According to CHGNet 0.3.0 (machine-learned potential), ordered ZnGeP0.5As1.5 (P1) (under uniaxial strain of +2% in the [100] direction, other dimensions fixed) has an elastic strain energy of 1.660 meV/atom and a longitudinal stress in uniaxial tension (+) or compression (−) of 1.102 GPa.
At the r2SCAN level, Ca2Pd3AgGa4 (P-4m2) (+1% biaxial strain in the (001) plane) (remark: doubtful) shows an elastic strain energy of 0.408 meV/atom.
At the r2SCAN+rVV10 level, CuNCO (Cm) (+3.6% uniaxial strain along [010], other dimensions held) shows an elastic strain energy of 2.117 meV/atom and a longitudinal stress in uniaxial tension (+) or compression (−) of 1.399 GPa.
According to SevenNet-l3i5 (machine-learned potential), Ni7Si (Fm-3m) (under uniaxial strain of -2.4% in the [111] direction) has an elastic strain energy of 5.435 meV/atom and a longitudinal stress in uniaxial tension (+) or compression (−) of -6.773 GPa.